At the TM level, BaRh2Zn in R-3m shows an average DOS within approximately ±0.4 eV of the Fermi level of 0.764 states/eV per atom. According to r2SCAN, Ir<sub>5</sub>W<sub>4</sub>Mg(110) surface in P4/mmm, #123 (7.9 Å film) has a mean NN distance of 2.639 Å, a slab thickness between the outermost nuclei of 6.838 Å and a closest atom–atom distance of 2.553 Å. At the PBEsol level, Pt<sub>2</sub>Si (diplatinum silicide) in P31m, #157 shows an average DOS within approximately ±0.4 eV of the Fermi level of 0.218 states/eV per atom. According to r2SCAN, a neutral Ag antisite on the Al site (site 2 of 3) in Al<sub>4</sub>Ag<sub>3</sub>AuSr<sub>2</sub> in P-4m2, #115 (30-atom cell, from the pure elements) has a formation enthalpy of 0.43 eV. According to r2SCAN+SOC, a neutral Pt antisite on the Y site (6-fold site) in Cu<sub>5</sub>Pt<sub>5</sub>Y<sub>2</sub> in Pmmm, #47 (24-atom cell, from the pure elements) (remark: doubtful: it includes the strain energy of another functional's geometry) has a formation enthalpy of 3.62 eV. At the HSE06 level, CdBaOS(11-20) surface in P6<sub>3</sub>mc, #186 (8.3 Å film) shows a calculated bandgap of 3.18 eV. At the r2SCAN+rVV10 level, a Fe dopant on a Ti site (site 2 of 2) in Ti<sub>3</sub>La<sub>4</sub>O<sub>12</sub> in R-3, #148 (1 in 6) shows a total magnetic moment per cell of 4 μ_B and a highest spin moment of any atom of 3.311 μ_B. At the r2SCAN level, MoZr<sub>2</sub>Ge<sub>2</sub>(100) surface in P4/mbm, #127 (10.2 Å film) shows an average DOS within approximately ±0.2 eV of the Fermi level of 0.796 states/eV per atom. At the EAM (force field) level, CoFe<sub>2</sub>(110) surface in I4/mmm, #139 (5.9 Å film) shows a γ<sub>surf</sub> of 1.66 J/m^2. At the WC level, Pb<sub>3</sub>S<sub>2</sub>Se(010) surface in P2<sub>1</sub>/m, #11 (6.0 Å film) shows a calculated smallest direct gap of 1.527 eV. At the PBEsol+DMFT level, ScRhCuAl in F-43m shows a largest long-lived d-shell local moment in the paramagnetic state of 0.058 μ_B, a maximum equal-time d-shell moment of 1.150 μ_B and a m*/m<sub>band</sub> of 1.036. At the r2SCAN+SOC level, a neutral vacant Pd site (site 2 of 3) in Pd<sub>4</sub>CaSr<sub>2</sub>Sb<sub>3</sub> in P-4m2, #115 (30-atom cell) shows an average DOS within approximately ±0.4 eV of the Fermi level of 0.428 states/eV per atom. According to TASK, the (110) surface of half-Heusler TaCoSn in F-43m (10.4 Å film) has an electron affinity χ of 4.07 eV. According to TM, Ni7SiAl8 in Fd-3m (far pair) (remark: doubtful: it includes the strain energy of another functional's geometry) has an E(pair) − E(isolated defects) of 0.376 eV. At the r2SCAN level, neutral O at an interstitial site in AuScSi in P-6m2, #187 (24-atom cell) (remark: doubtful: the average over energy may be far from the value at the Fermi level itself, and can even change the other way) shows an average DOS within approximately ±0.4 eV of the Fermi level of 0.378 states/eV per atom. At the r2SCAN level, a neutral C interstitial in Sc<sub>8</sub>CS<sub>4</sub> in R-3m, #166 (26-atom cell) shows a greatest distance moved by any host atom of 0.186 Å. According to HSE06, Zn<sub>2</sub>AuMg(100) surface in I-4m2, #119 (8.1 Å film) (remark: doubtful: it includes the strain energy of another functional's geometry) has a γ<sub>surf</sub> of 0.94 J/m^2. At the LDA level, an Y dopant on a Ti site in 1T-titanium diselenide (1 in 9) (remark: doubtful: it includes the strain energy of another functional's geometry) shows a substitution energy E<sub>sub</sub> of -0.33 eV. At the rVV10 level, a neutral Te vacancy (next to 6 Sb) in Ge3Sb2Se3Te3 in P1 (33-atom cell) (remark: doubtful: the average over energy may be far from the value at the Fermi level itself, and can even change the other way) shows an average DOS within approximately ±0.4 eV of the Fermi level of 0.226 states/eV per atom. At the HSE06 level, Sn<sub>2</sub>MgNa<sub>6</sub>(001) surface in C2/m, #12 (9.2 Å film) (remark: doubtful: it includes the strain energy of another functional's geometry) shows a γ<sub>surf</sub> of 0.24 J/m^2. At the WC level, the (010) surface of ScBiSe3 in P21/m (5.9 Å film) shows an ionisation energy of 5.03 eV. At the HSEsol level, CuAu<sub>5</sub>(10-10) surface in P-62m, #189 (4.2 Å film) shows an average DOS within approximately ±0.2 eV of the Fermi level of 0.195 states/eV per atom. According to HSE06, BiPt<sub>2</sub>Y<sub>2</sub>(100) surface in P4/mbm, #127 (3.9 Å film) has an average DOS within approximately ±0.2 eV of the Fermi level of 0.180 states/eV per atom. At the PBEsol level, a neutral Co antisite on the Re site in double perovskite ReCoBa<sub>2</sub>O<sub>6</sub> (40-atom cell) (remark: not the ground state) shows a total magnetic moment per cell of 12 μ_B and a highest spin moment of any atom of 2.422 μ_B. At the HSE06 level, FeMnSc<sub>2</sub>CGe<sub>2</sub>(010) surface in Cm, #8 (3.7 Å film) shows a calculated bandgap of 0.00 eV. At the r2SCAN level, ZnMgS<sub>2</sub>(110) surface in I-42d, #122 (3.9 Å film) shows an ionisation energy of 6.59 eV. At the rev-vdW-DF2 level, In<sub>2</sub>Se<sub>3</sub>S<sub>2</sub> in Cm, #8 (remark: doubtful) shows a hole effective mass m<sub>h</sub>* harmonically averaged over directions of 0.376 m_e. At the r2SCAN+rVV10 level, a neutral Si interstitial in Al<sub>3</sub>Co<sub>3</sub>Si in R-3m, #166 (28-atom cell, from the pure elements) shows a formation enthalpy of -0.42 eV. At the MACE-MPA-0+D3(BJ) (machine-learned potential) level, a neutral vacant Al site in a sheet of AlGeTe<sub>3</sub> (40-atom cell, from the pure elements) shows a formation enthalpy of 2.13 eV. According to r2SCAN+rVV10, a Zr dopant on a Mo site in epsilon-molybdenum(VI) oxide (1 in 8) has a lattice constant a of 3.895 Å, a unit-cell edge length b of 3.716 Å, a lattice parameter c of 7.071 Å, an average distance from the impurity site to the 4 nearest atoms of 2.037 Å and a lattice volume change on a per-atom basis of 0.813 %. According to MS2, SnPbTe<sub>2</sub>(11-20) surface in R3m, #160 (4.4 Å film) has an electron affinity χ of 4.06 eV. According to PBE0, Y2Sc4InN7 in R-3m has a calculated maximum gap around the Fermi energy of 1.955 eV and a calculated energy of the lowest unoccupied state relative to the highest occupied state of 1.955 eV.